With LDA (VWN), we obtain for CuLuO3 (space group Pm-3m) a density of states N(E) averaged over approximately EF ± 0.2 eV of 0.201 states/eV per atom.

With PBEsol, we obtain for NbBaP2 (space group R-3m) a formation energy from the elements of -0.85 eV atom⁻¹.

Calculations on TiSb3P (space group Pm) (+2% uniaxial strain parallel to [010]) with r²SCAN yield a V/N of 24.3 Å³/atom.

Calculations on Pt4TiZr2Si4 (space group Immm) (+2.4% uniaxial strain parallel to [010]) with HSE06 yield a calculated band gap of 0.00 eV.

Calculations on Ba2SrCaTe4 (space group P2/m) with PET-OMat-S (machine-learned potential) yield a modulus of rigidity (Hill average) of 18.15 GPa, a Hill-averaged Young's modulus of 45.42 GPa, a Hill-averaged Poisson ratio of 0.251, an isotropic aggregate VP of 3.387 km s⁻¹, a S-wave velocity of the polycrystalline material of 1.953 km s⁻¹ and a Debye temperature (elastic) of 189.1 K.

With AM05, we obtain for Ni3Te2 (space group Cmcm) a density of states N(E) averaged over approximately EF ± 0.2 eV of 0.720 states/eV per atom.

Calculations on La7YO12 (space group Pm) with r²SCAN yield a calculated minimum vertical band gap of 3.129 eV.

Calculations on Fe5Nb4Ge (space group P4/mmm) with MACE-MPA-0 (machine-learned potential) yield a formation energy from the elements of -0.07 eV atom⁻¹.